Computed values

Compound; Space group; System; Theory; Density of states within about 0.4 eV of the Fermi level [states/eV per atom]
Sc4AgZn; P4/mmm, tetragonal; Al_Zn center, 1 out of 4; HSE06; 0.942
Cd3SnS4; P4/mmm, tetragonal; -; LDA; 0.143
Ba4Zn3Ge; Pmm2; Al substituting for Ge, 1 in 4; LDA; 0.820
In4Ga2N5As; P1; -; PBEsol; 0.084
Nb2Mo3S7Se3; Cm; neutral S-on-Mo antisite (next to 4 S and 2 Se), 45-atom cell; r2SCAN; 0.347
Zr5Si2As; Fmmm, orthorhombic; -; r²SCAN+rVV10; 0.765
Sc3Cu2Ga3; Cmcm, orthorhombic; -; BEEF-vdW; 0.698
Ta2W2S7Te; P1, triclinic; neutral V_Ta center (4-fold site), 24-atom simulation cell; r2SCAN; 0.354